Simulation summary

LDA gives a sheet of FeCl2 in R-3m (1 layer) a density of states within about 0.2 eV of the Fermi level of 0.834 states/eV per atom, a spin polarisation near the Fermi level of -100 % and a largest spin moment on one atom of 3.482 μB. PBE predicts that a nanosheet of ordered InSe0.5S0.5 in P3m1, trigonal (3-layer) has a calculated smallest direct gap of 1.025 eV. HSE06@PBE predicts that cadmium at the zinc position in ZnBeO2 in P3m1, trigonal (on 1 of 9 sublattice sites) has a calculated widest gap near the Fermi level of 3.692 eV and a calculated gap between filled and empty levels of 3.692 eV. LDA predicts that 3R-MoS2 in R3m has a calculated smallest direct gap of 1.754 eV. PBEsol predicts that Sn2AuPd2Ag in P-3m1, trigonal has a bulk modulus of 132 GPa. PBEsol predicts that LiVO3 in R-3 has a lattice constant a of 4.884 Å and a lattice constant c of 13.96 Å. PET-OMAD-S (machine-learned potential) gives AgCuAs2S2 in Pmn21 (remark: without LO-TO splitting) a highest zone-center phonon frequency of 376 cm-1. rSCAN predicts that the (100) surface of SrAgSF in P4/nmm (8.1 Å film) has an electron affinity of 2.79 eV.